We ran r²SCAN on lattice diffusion of Re in Mo (remark: this method missed its lab check) and found that its migration barrier of the pair of substitutional Re and a vacancy on Mo sites is 1.68 eV.